* 4H-SiC, defect pair of a substitutional Cl impurity at the C site and a substitutional vanadium impurity at the Si site, 4H polytype, charge -1, spin 3/2, on the hexagonal site of C and the hexagonal site of Si, about Cs symmetry, nucleus: C with 4 Si at 1.87 to 1.91 Å, 4.53 Å from the atom with the most spin, mean of 3 alike: hybrid DFT (HSE06) principal ¹³C hyperfine value (smallest in size) 5.53 MHz, principal ¹³C hyperfine value (middle in size) 5.56 MHz, principal ¹³C hyperfine value (largest in size) 7.31 MHz, core-polarization part of the isotropic ¹³C hyperfine coupling -0.34 MHz
* α-Al2O3 (R-3c), C on O's site next to Hf on Al's site, charge 0, spin 1/2, about C1 symmetry, nucleus: C with 3 Al at 1.91 to 2.01 Å and 1 Hf at 2.05 Å, part of the defect and with the most spin: hybrid DFT (HSE06) principal ¹³C hyperfine value (smallest in size) -13.2 MHz, principal ¹³C hyperfine value (middle in size) -14.2 MHz, principal ¹³C hyperfine value (largest in size) 181 MHz, core-polarization part of the isotropic ¹³C hyperfine coupling -73.2 MHz
* C (Fd-3m), Al on C's site next to Sn on C's site, charge 0, spin 1/2, about Cs symmetry, nucleus: C with 2 C at 1.45 Å, 1 Al at 1.76 Å and 1 Sn at 2.13 Å, with the most spin: hybrid DFT (HSE06) principal ¹³C hyperfine value (smallest in size) 84.5 MHz, principal ¹³C hyperfine value (middle in size) 86.4 MHz, principal ¹³C hyperfine value (largest in size) 222 MHz, core-polarization part of the isotropic ¹³C hyperfine coupling -52.8 MHz
* bixbyite In2O3 (Ia-3), C on O's site next to interstitial H, charge 0, spin 1/2, about C1 symmetry, nucleus: C with 1 H at 1.10 Å and 4 In at 2.16 to 2.48 Å, part of the defect and with the most spin: hybrid DFT (HSE06) (remark: this charge is never the stable one) principal ¹³C hyperfine value (smallest in size) -0.03 MHz, principal ¹³C hyperfine value (middle in size) -2.70 MHz, principal ¹³C hyperfine value (largest in size) 178 MHz, core-polarization part of the isotropic ¹³C hyperfine coupling -68.9 MHz
* wurtzite AlN (P63mc, no. 186), C–Ti complex (C_N–Ti_Al), charge -1, spin 1/2, about Cs symmetry, nucleus: C with 3 Al at 1.89 to 1.92 Å and 1 Ti at 1.93 Å, part of the defect, 1.93 Å from the atom with the most spin: hybrid DFT (HSE06) principal ¹³C hyperfine value (smallest in size) -9.31 MHz, principal ¹³C hyperfine value (middle in size) -13.1 MHz, principal ¹³C hyperfine value (largest in size) -13.5 MHz, core-polarization part of the isotropic ¹³C hyperfine coupling 3.57 MHz
* orthorhombic HfO2 (Pca21, no. 29), C–F complex (C_O–F_O), charge 0, spin 1/2, on the O site with 3 Hf at a mean 2.10 Å and the O site with 4 Hf at a mean 2.18 Å, about C1 symmetry, nucleus: C with 4 Hf at 2.14 to 2.23 Å, part of the defect and with the most spin: hybrid DFT (HSE06) (remark: this charge is never the stable one; the electron may be partly the host's own) principal ¹³C hyperfine value (smallest in size) -26.9 MHz, principal ¹³C hyperfine value (middle in size) -28.1 MHz, principal ¹³C hyperfine value (largest in size) 149 MHz, core-polarization part of the isotropic ¹³C hyperfine coupling -68.5 MHz
* monoclinic ZrO2 (P21/c), C on O's site next to Si on Zr's site, charge -1, spin 1/2, on the O site with 4 Zr at a mean 2.21 Å, about C1 symmetry, nucleus: C with 1 Si at 1.86 Å and 3 Zr at 2.35 to 2.57 Å, part of the defect and with the most spin: hybrid DFT (HSE06) (remark: this charge is never the stable one) principal ¹³C hyperfine value (smallest in size) -10.1 MHz, principal ¹³C hyperfine value (middle in size) -13.1 MHz, principal ¹³C hyperfine value (largest in size) 166 MHz, core-polarization part of the isotropic ¹³C hyperfine coupling -69.3 MHz
* Si2N2O (Cmc21), C on N's site next to P on Si's site, charge -1, spin 1/2, about C1 symmetry, nucleus: C with 1 P at 1.71 Å and 2 Si at 1.77 Å, part of the defect, 1.71 Å from the atom with the most spin: hybrid DFT (HSE06) (remark: this charge is never the stable one) principal ¹³C hyperfine value (smallest in size) 4.81 MHz, principal ¹³C hyperfine value (middle in size) 5.00 MHz, principal ¹³C hyperfine value (largest in size) 10.1 MHz, core-polarization part of the isotropic ¹³C hyperfine coupling -0.97 MHz